- rhombohedral HfTiSnS₆ (R3, no. 146), 2D slab, layer number N = 1: N12-SX calculated direct band gap 1.898 eV, reciprocal of the direction-averaged inverse hole effective mass 0.330 mₑ